Simulation summary

rhombohedral Ga1 In1 P2 (R3m, No. 160) was studied in GFN1-xTB (tight binding), where its lowest optical-branch frequency at the BZ center (negative for an imaginary mode) equals 39.80 cm-1. Within PBEsol, rhombohedral Mg1 O8 S2 Sr1 (R-3, No. 148) (+1.5% biaxial strain in the (0001) plane) is found to have a lowest optical-branch frequency at the BZ center (negative for an imaginary mode) of 84.21 cm-1. Within PET-OMAD-S (machine-learned potential), tetragonal Ge7 Sn1 (I-42m, No. 121) is found to have a lowest optical-branch frequency at the BZ center (negative for an imaginary mode) of 61.36 cm-1. Within EAM (force field), orthorhombic Cu3 Ti1 (Pmmn, No. 59) (-2% uniaxial strain along [010]) is found to have a lowest optical-branch frequency at the BZ center (negative for an imaginary mode) of 78.31 cm-1. Within PET-OMat-S (machine-learned potential), cubic Al4 Sc1 Zr1 (F-43m, No. 216) is found to have a lowest optical-branch frequency at the BZ center (negative for an imaginary mode) of 161.0 cm-1. TiW3 (P4/mmm) was studied in EAM (force field), where its lowest optical-branch frequency at the BZ center (negative for an imaginary mode) equals 118.4 cm-1. SrCaSb2O4Cl2 (Amm2) was studied in PBEsol, where its lowest optical-branch frequency at the BZ center (negative for an imaginary mode) equals 87.68 cm-1, its mean high-frequency relative permittivity equals 4.354 and its long-wavelength refractive index n_∞ averaged over polarisation directions equals 2.087. trigonal Ag1 Al1 S2 (P3m1, No. 156) (+3% biaxial strain in the (0001) plane) was studied in r²SCAN, where its lowest optical-branch frequency at the BZ center (negative for an imaginary mode) equals 33.81 cm-1, its mean high-frequency relative permittivity equals 6.697, its long-wavelength refractive index n_∞ averaged over polarisation directions equals 2.588 and its optical birefringence (extraordinary minus ordinary) equals 0.136. When unstrained Ag1 Al1 S2 (chalcopyrite, I-42d) is measured, the refractive index is 2.3. rhombohedral N9 Sb1 (R-3, No. 148) (at 4 GPa) was studied in PET-OMat-S+D3(BJ) (machine-learned potential), where its lowest optical-branch frequency at the BZ center (negative for an imaginary mode) equals 72.99 cm-1. tetragonal Fe1 Mn4 (I4/m, No. 87) (at 6 GPa) was studied in MACE-MPA-0 (machine-learned potential), where its lowest optical-branch frequency at the BZ center (negative for an imaginary mode) equals 153.4 cm-1. hexagonal Al1 Ga1 Pd1 (P-6m2, No. 187) was studied in HSE06, where its lowest optical-branch frequency at the BZ center (negative for an imaginary mode) equals 33.68 cm-1. Within PBEsol, PtAuAgZn (P4mm) is found to have a lowest optical-branch frequency at the BZ center (negative for an imaginary mode) of 63.02 cm-1, a basal-plane resistivity due to electron-phonon scattering at 300 K of 3.872 μΩ·cm, a phonon-limited electrical resistivity ρ_c at 300 K of 3.757 μΩ·cm, an EPC constant λ of 0.182 and an electron mean free path at 300 K of 28.32 nm. Within r²SCAN, ScCuHfS4 (Imma) is found to have a lowest optical-branch frequency at the BZ center (negative for an imaginary mode) of 63.42 cm-1, a lattice thermal conductivity at 300 K, averaged over x, y and z of 5.146 W/mK and a mean phonon thermal conductivity κ_ph at 300 K, excluding phonon-isotope scattering of 5.163 W/mK. trigonal Al1 Mo2 O8 Tl1 (P-3m1, No. 164) was studied in PBEsol, where its lowest optical-branch frequency at the BZ center (negative for an imaginary mode) equals 26.85 cm-1, its mean high-frequency relative permittivity equals 3.450 and its long-wavelength refractive index n_∞ averaged over polarisation directions equals 1.857. Within MACE-MPA-0 (machine-learned potential), orthorhombic Ga2 Ir1 (Immm, No. 71) is found to have a lowest optical-branch frequency at the BZ center (negative for an imaginary mode) of 89.07 cm-1. Within PBEsol, orthorhombic Ag2 La1 Ni3 (Cmmm, No. 65) is found to have a lowest optical-branch frequency at the BZ center (negative for an imaginary mode) of 70.01 cm-1, an EPC constant λ of 0.192 and an electron mean free path at 300 K of 8.533 nm.